1. N5 Sb3 [Imm2, No. 44]: PET-OMat-S (machine-learned potential) lowest zone-centre optic mode frequency (negative when imaginary) 109.3 cm-1
2. B3 aluminium phosphide, +3.6% uniaxial strain parallel to [110]: GFN1-xTB (tight binding) lowest zone-centre optic mode frequency (negative when imaginary) 344.2 cm-1
3. Hf1 S1 Te1, two-dimensional (2D) nanosheet, biaxial in-plane strain ε = +2.25%: PET-MAD-S 1.6+D3(BJ) (machine-learned potential) lowest zone-centre optic mode frequency (negative when imaginary) 66.05 cm-1
4. Pt3TeO6 [R3]: CHGNet 0.3.0 (machine-learned potential) (remark: doubtful: it relaxed to a cell whose proportions differ from the given one's by over 8%) lowest zone-centre optic mode frequency (negative when imaginary) 85.30 cm-1